First-principles data

* [Ru(C5H10NO2S)(H2O)3]2+ in water, octahedral, doublet, ligand bound by 1 amine N, 1 carboxyl O and 1 thioether S; ligand, in any protonation state: L-methioninate: B3LYP-D4/C-PCM with no outer waters highest normal-mode frequency (harmonic) 3797 1/cm
* Lu2Ir3Si5 (Ibam), r2SCAN-optimized geometry with lattice parameters c < a < b: PBEsol G/A (ballistic) across (111) 0.279 ×10¹⁵ S/m²
* a-InGaZnO (In:Ga:Zn = 4:1:1), In atom (bonded to 5 O at 2.06 to 2.24 Å), melt-quench model no. 1, without defects: HSE06 on r2SCAN geometries (remark: such values missed their lab check, which had only other elements; a learned potential made the glass) C_Q(¹¹⁵In) 298 MHz
* (2×1)-reconstructed Si0.5Ge0.5(100) with each dimer atom capped by one H, reaction Ge-H* + AsH3 → Ge-AsH2* + H2, in-plane cell area 1.22 nm²: rev-vdW-DF2//r2SCAN+rVV10 (remark: not checked against measurements; one random arrangement of the alloy) ΔE, separated reactants → adsorbed products -0.59 eV, reaction energy including product desorption, relative to the separated reactants -0.55 eV, gaseous product desorption energy 0.04 eV
* Bi at the Σ7 (321)[-111] symmetric tilt grain boundary in fcc Au, substituting on the most open Au site, one solute atom per 0.95 nm²: r2SCAN (remark: this method missed its lab check) solute binding energy relative to a substitutional site in bulk Au, negative if bound -0.59 eV
* zinc-blende aluminum arsenide, vacant As lattice site, charge state +1, free-carrier scattering neglected: r2SCAN + T-matrix and Boltzmann transport (remark: this method missed its lab check on dopants that give free carriers; the defect's scattering is probably a little low; a lower structure may have been missed; this charge state may not be the stable one; rough, as an atom is too loosely held to be harmonic) κ_ph (T = 300 K, n_def = 1 × 10¹⁷ cm⁻³) 99.1 W/(m K), lattice thermal conductivity κ_L (300 K, 1e18 defects/cm³) 90.2 W/(m K), phononic thermal conductivity at 300 K with 1 × 10¹⁹ defects per cubic centimetre 58.8 W/(m K), κ_latt(300 K) at a defect concentration of 1×10²⁰ cm⁻³ 21.1 W/(m K), κ_lat(300 K) at a defect concentration of 1×10²¹ cm⁻³ 5.97 W/(m K)
* interstitially incorporated Be in amorphous Ti42C17N41, atom relaxed after insertion at the largest voids, unweighted mean over sites: r2SCAN (remark: a learned potential made the glass) μ(Be) at the equilibrium site 0.0 Bohr magnetons, nearest-neighbor distance of Be in the relaxed structure 1.66 Å
* the reaction Ni(iPr-dad)2(g) + 2 SiH3CH3(g) → NiSi2(s) + iPr-dad(g) + 5/3 CH3CHCH2(g) + CH2CCH2(g) + 2 HCN(g) + 6 H2(g), iPr-dad: 1,4-diisopropyl-1,4-diazabutadiene: optB88-vdW//rev-vdW-DF2 (remark: this method missed its lab check, putting depositions too far uphill) E_elec(products) − E_elec(reactants) 6.68 eV, Δ_rG at 200 °C, p_i = 1 bar for every gas -0.41 eV, Δ_rG at 300 °C, p_i = 1 bar for every gas -1.66 eV, Δ_rG at 400 °C, p_i = 1 bar for every gas -2.92 eV